First-principles data

formula; system; method; remark; preferred charge state in the p-type limit (Fermi level at the Si0.75Ge0.25 VBM) [e]; lowest-energy charge state with the Fermi level at the Si0.75Ge0.25 CBM [e]
a Si vacancy near the interface of SiO2 on relaxed Si0.75Ge0.25(001); 7.9 Å into the Si0.75Ge0.25 from interface 1, at a site bonded to 1 Ge + 3 Si; r²SCAN; "one site in one model; shallow levels aren't counted; the defect moves or rebonds away from this site"; 0.00; -2